At the the study of a defect in HSE06 (with r2SCAN's lattice and size correction) level, substitutional tungsten on the zirconium site (W_Zr) in Ba4ZrO6 (R-3c) shows a defect's donor level by HSE06, below the conduction-band bottom of 0.92 eV, a defect's acceptor level by HSE06, above the valence-band top of 3.88 eV and a defect's deepest level by HSE06, from the nearer band edge of 1.49 eV.

At the the study of a defect in HSE06 (with r2SCAN's lattice and size correction) level, substitutional zirconium on the indium site (Zr_In) in InTa3O9 (P2_1/m) shows a defect's donor level by HSE06, below the conduction-band bottom of 0.05 eV and a defect's deepest level by HSE06, from the nearer band edge of 0.05 eV.

According to the study of a defect in HSE06 (with r2SCAN's lattice and size correction), substitutional niobium on the zirconium site (Nb_Zr) in monoclinic zirconium oxide (P2_1/c) has a defect's donor level by HSE06, below the conduction-band bottom of 1.60 eV, a defect's acceptor level by HSE06, above the valence-band top of 4.32 eV and a defect's deepest level by HSE06, from the nearer band edge of 1.60 eV.

At the a hydrogen-like model (on r2SCAN+rVV10's band mass) level, gallium at an interstitial site (Ga_i) in indium(I) fluoride (Pbcm) (remark: a hydrogen-like estimate) shows a defect's donor level by HSE06, below the conduction-band bottom of 0.00 eV.

At the the study of a defect in HSE06 (with r2SCAN's lattice and size correction) level, substitutional chlorine on the oxygen site (Cl_O) in samarium oxide fluoride (R-3m) (remark: 4f levels left out) shows a defect's donor level by HSE06, below the conduction-band bottom of 0.91 eV and a defect's deepest level by HSE06, from the nearer band edge of 0.91 eV.

At the the study of a defect in HSE06 (with r2SCAN's lattice and size correction) level, substitutional phosphorus on the silicon site (P_Si) in chalcopyrite magnesium silicon arsenide shows a defect's donor level by HSE06, below the conduction-band bottom of 0.24 eV, a defect's acceptor level by HSE06, above the valence-band top of 1.57 eV and a defect's deepest level by HSE06, from the nearer band edge of 0.24 eV.

According to a hydrogen-like model (on r2SCAN's band mass), substitutional lithium on the tin site (Li_Sn) in stannite Cu2HgSnSe4 (remark: a hydrogen-like estimate) has a defect's donor level by HSE06, below the conduction-band bottom of 0.01 eV and a defect's deepest level by HSE06, from the nearer band edge of 0.01 eV.

At the the study of a defect in HSE06 (with r2SCAN's lattice and size correction) level, substitutional sulfur on the silicon site (S_Si) in CdSiN2 (Pna2_1) shows a defect's donor level by HSE06, below the conduction-band bottom of 0.13 eV.

At the the study of a defect in HSE06 (with r2SCAN's lattice and size correction) level, substitutional fluorine on the oxygen site (F_O) in Ti7Sn3O20 (Cmmm) shows a defect's donor level by HSE06, below the conduction-band bottom of 0.27 eV and a defect's deepest level by HSE06, from the nearer band edge of 0.27 eV.

According to the study of a defect in HSE06 (with r2SCAN's lattice and size correction), substitutional fluorine on the oxygen site (F_O) in orthorhombic yttrium molybdate (Pbcn) has a defect's donor level by HSE06, below the conduction-band bottom of 1.57 eV, a defect's acceptor level by HSE06, above the valence-band top of 5.18 eV and a defect's deepest level by HSE06, from the nearer band edge of 1.57 eV.

According to the study of a defect in HSE06 (with r2SCAN+rVV10's lattice and size correction), Ta on In's site in InGa3Sb4 (P-43m) has a defect's donor level by HSE06, below the conduction-band bottom of 0.43 eV and a defect's deepest level by HSE06, from the nearer band edge of 0.09 eV.

According to the study of a defect in HSE06 (with r2SCAN+rVV10's lattice and size correction), interstitial H in GaAl4Sb5 (Imm2) has a defect's donor level by HSE06, below the conduction-band bottom of 0.91 eV, a defect's acceptor level by HSE06, above the valence-band top of 0.69 eV, a defect's deepest level by HSE06, from the nearer band edge of 0.69 eV and a formation energy of interstitial H⁺ at the valence-band top, from H2 gas, by HSE06 of 1.32 eV.

According to the study of a defect in HSE06 (on r2SCAN+rVV10's structures), an oxygen-site vacancy (V_O) in Ba2HfO4 (I4/mmm) has a defect's donor level by HSE06, below the conduction-band bottom of 0.75 eV and a defect's deepest level by HSE06, from the nearer band edge of 2.01 eV.

At the the study of a defect in HSE06 (with r2SCAN's lattice and size correction) level, silver at an interstitial site (Ag_i) in Bi3VO7 (P-1) shows a defect's donor level by HSE06, below the conduction-band bottom of 0.94 eV and a defect's acceptor level by HSE06, above the valence-band top of 3.04 eV.

At the the study of a defect in HSE06 (with r2SCAN's lattice and size correction) level, sulfur at an interstitial site (S_i) in ilmenite-type LN shows a defect's donor level by HSE06, below the conduction-band bottom of 2.44 eV, a defect's acceptor level by HSE06, above the valence-band top of 4.40 eV and a defect's deepest level by HSE06, from the nearer band edge of 2.68 eV.

At the the study of a defect in HSE06 (with r2SCAN+rVV10's lattice and size correction) level, substitutional tin on the bismuth site (Sn_Bi) in Ca2Bi10O17 (P1) shows a defect's donor level by HSE06, below the conduction-band bottom of 0.92 eV, a defect's acceptor level by HSE06, above the valence-band top of 2.66 eV and a defect's deepest level by HSE06, from the nearer band edge of 0.92 eV.

At the the study of a defect in HSE06 (with r2SCAN+rVV10's lattice and size correction) level, substitutional chromium on the phosphorus site (Cr_P) in P4O3S6 (P2_1/m) shows a defect's donor level by HSE06, below the conduction-band bottom of 3.80 eV, a defect's acceptor level by HSE06, above the valence-band top of 2.42 eV and a defect's deepest level by HSE06, from the nearer band edge of 1.78 eV.

According to the study of a defect in HSE06 (with r2SCAN's lattice and size correction), Mo on Si's site in BeCdSi2P4 (I-4) has a defect's donor level by HSE06, below the conduction-band bottom of 1.76 eV, a defect's acceptor level by HSE06, above the valence-band top of 1.53 eV and a defect's deepest level by HSE06, from the nearer band edge of 0.53 eV.

At the a hydrogen-like model (on r2SCAN+rVV10's band mass) level, hydrogen at an interstitial site (H_i) in In3GaSb4 (P-43m) (remark: a hydrogen-like estimate) shows a defect's donor level by HSE06, below the conduction-band bottom of 0.00 eV and a defect's deepest level by HSE06, from the nearer band edge of 0.00 eV.

At the a hydrogen-like model (on r2SCAN+rVV10's band mass) level, substitutional scandium on the barium site (Sc_Ba) in BaBi2O4 (C2/m) (remark: a hydrogen-like estimate) shows a defect's donor level by HSE06, below the conduction-band bottom of 0.03 eV and a defect's deepest level by HSE06, from the nearer band edge of 0.03 eV.

At the the study of a defect in HSE06 (with r2SCAN+rVV10's lattice and size correction) level, substitutional selenium on the carbon site (Se_C) in tetrafluorobenzoquinone (P2_1/c) shows a defect's donor level by HSE06, below the conduction-band bottom of 1.39 eV and a defect's deepest level by HSE06, from the nearer band edge of 1.39 eV.

At the the study of a defect in HSE06 (with r2SCAN+rVV10's lattice and size correction) level, substitutional osmium on the gallium site (Os_Ga) in CdGa2SnAs4 (I-42m) shows a defect's donor level by HSE06, below the conduction-band bottom of 0.02 eV and a defect's deepest level by HSE06, from the nearer band edge of 0.02 eV.

At the the study of a defect in HSE06 (on r2SCAN's structures) level, substitutional lead on the aluminum site (Pb_Al) in Sr2Al2O5 (Ima2) shows a defect's donor level by HSE06, below the conduction-band bottom of 2.60 eV, a defect's acceptor level by HSE06, above the valence-band top of 1.97 eV and a defect's deepest level by HSE06, from the nearer band edge of 1.97 eV.

At the the study of a defect in HSE06 (with r2SCAN+rVV10's lattice and size correction) level, substitutional aluminum on the tin site (Al_Sn) in SrSn2O3 (Pcca) shows a defect's donor level by HSE06, below the conduction-band bottom of 0.98 eV and a defect's deepest level by HSE06, from the nearer band edge of 0.98 eV.

At the the study of a defect in HSE06 (with r2SCAN's lattice and size correction) level, palladium at an interstitial site (Pd_i) in Al2SbP (I-42d) shows a defect's donor level by HSE06, below the conduction-band bottom of 1.66 eV and a defect's deepest level by HSE06, from the nearer band edge of 0.17 eV.

At the the study of a defect in HSE06 (with r2SCAN+rVV10's lattice and size correction) level, Bi on Mg's site in MgBeTe2 (I-42d) shows a defect's donor level by HSE06, below the conduction-band bottom of 1.18 eV, a defect's acceptor level by HSE06, above the valence-band top of 2.03 eV and a defect's deepest level by HSE06, from the nearer band edge of 1.18 eV.

At the a hydrogen-like model (on r2SCAN's band mass) level, substitutional bismuth on the calcium site (Bi_Ca) in monocalcium gallate (Pna2_1) (remark: a hydrogen-like estimate) shows a defect's donor level by HSE06, below the conduction-band bottom of 0.04 eV.

According to the study of a defect in HSE06 (with r2SCAN's lattice and size correction), substitutional arsenic on the aluminum site (As_Al) in strontium monoaluminate (P6_3) has a defect's donor level by HSE06, below the conduction-band bottom of 2.83 eV and a defect's deepest level by HSE06, from the nearer band edge of 2.83 eV.

According to the study of a defect in HSE06 (with r2SCAN's lattice and size correction), substitutional chlorine on the selenium site (Cl_Se) in InSbSe3 (Pnma) has a defect's donor level by HSE06, below the conduction-band bottom of 0.25 eV, a defect's acceptor level by HSE06, above the valence-band top of 1.47 eV and a defect's deepest level by HSE06, from the nearer band edge of 0.25 eV.

At the the study of a defect in HSE06 (with r2SCAN's lattice and size correction) level, Mo on Y's site in Ba2Y2O5 (C2/m) shows a defect's donor level by HSE06, below the conduction-band bottom of 1.17 eV and a defect's deepest level by HSE06, from the nearer band edge of 1.69 eV.

According to the study of a defect in HSE06 (with r2SCAN's lattice and size correction), a cerium-site vacancy (V_Ce) in ceria (cerium(IV) oxide) (Fm-3m) has a defect's donor level by HSE06, below the conduction-band bottom of 1.94 eV, a defect's acceptor level by HSE06, above the valence-band top of 1.57 eV and a defect's deepest level by HSE06, from the nearer band edge of 1.64 eV.

According to the study of a defect in HSE06 (with r2SCAN's lattice and size correction), substitutional tantalum on the gallium site (Ta_Ga) in Ga27As26N (P1) has a defect's donor level by HSE06, below the conduction-band bottom of 0.43 eV, a defect's acceptor level by HSE06, above the valence-band top of 0.83 eV and a defect's deepest level by HSE06, from the nearer band edge of 0.43 eV.